Simulation summary

When the Ag₃In₂BiO₆(010) surface (C2/m) (5.1 Å thin film) is calculated with vdW-DF-cx, the electron affinity (EA) is 3.7 eV.
When Al₄NAs₃ (I4̄2m) is calculated with DFT (PBE), the mean atomic volume is 19 A^3/atom.
When Pt₄GeSi₃ (Pm) is calculated with PET-OMat-S (machine-learned potential), the ω_max(Γ) of the simulation cell is 392.1 cm⁻¹.
When Ta₄Nb₄C₅P₃ (Cm) is calculated with PET-OMat-S (machine-learned potential), the G_Hill is 80.43 GPa, the E_Hill is 213.8 GPa, the ω_max(Γ) of the simulation cell is 532.8 cm⁻¹ and the alloy formation enthalpy from the Pmm2 parent compounds TaNbP₂ and TaNbC₂ is 176.6 meV per atom.
As measured, CaCl2 (Pnnm) has a band gap of 10.5 eV (single crystal, XPS and quantum yield). When hydrophilite (calcium chloride) is calculated with HSE06@PBE, the computed largest gap near EF is 7.144 eV and the computed HOMO-LUMO energy gap ΔEHL is 7.144 eV.
We ran DFT (PBE) on the B33 ZrNi(110) surface (Cmcm) (9.3 Å thin film) and found that its electronic density of states near the Fermi level (within about 0.2 eV) is 0.822 states/eV per atom.
We ran optB88-vdW on a sheet of BiNbC2 (R3m) (3 layers) and found that its computed energy band gap is 0.0 eV.
When the half-Heusler LiCdAs(110) surface (4.5 Å thin film) is calculated with DFT (PBE), the ionization potential (IP) is 4.3 eV.